Computed values

Q: What does r²SCAN+rVV10 give for the added Zr atom (originally bonded to 6 F) carrying 3 Me2amd (the surface has 3 F fewer; Me2amd = N,N'-dimethylacetamidinate) on β-ZrF₄(100) with one added ZrF₄ unit (A = 1.54 nm² per surface cell) (remark: a state may be metastable)?
A: The Bader charge of the Zr atom is 2.60 e, the total Bader charge of the ligands is -1.66 e, the outward displacement of the Zr atom is 1.30 Å, the length of the Zr atom's shortest bond to the surface is 2.28 Å and the number of the Zr atom's remaining bonds to the surface is 2.

Task: estimate the r²SCAN+rVV10 result for the added Zr atom (originally bonded to 6 F) carrying 2 PMe3 on β-ZrF₄(100) with one added ZrF₄ unit (A = 1.54 nm² per surface cell) (remark: a state may be metastable).
Answer: Bader charge of the Zr atom 2.67 e, total Bader charge of the ligands 0.46 e, outward displacement of the Zr atom 0.42 Å, length of the Zr atom's shortest bond to the surface 2.08 Å and number of the Zr atom's remaining bonds to the surface 3